AlTi2N MAX phase
functional: r2SCAN meta-GGA
calculated density: 4.35 g/cm^3
cohesive energy per atom: 5.73 eV atom⁻¹
electronic density of states at the Fermi level N(E_F): 0.458 per eV per atom
measured: density = 4.31 g/cm³ (H phase, 298 K, from X-ray lattice parameters)

IrOsCaSi2 in I-4m2
functional: r2SCAN meta-GGA
calculated density: 9.44 g/cm^3
energy relative to competing phases: -16 meV/atom
cohesive energy per atom: 6.15 eV atom⁻¹
electronic density of states at the Fermi level N(E_F): 0.51 per eV per atom

Na2Lu6Pd5Ag2 in I4/mmm
functional: r2SCAN+rVV10
calculated density: 9.60 g/cm^3
cohesive energy per atom: 4.54 eV atom⁻¹
electronic density of states at the Fermi level N(E_F): 0.483 per eV per atom

BaAcTe2 in R-3m
functional: r2SCAN meta-GGA
calculated density: 6.38 g/cm^3
energy relative to competing phases: 1 meV/atom
cohesive energy per atom: 4.46 eV atom⁻¹
electronic density of states at the Fermi level N(E_F): 0.45 per eV per atom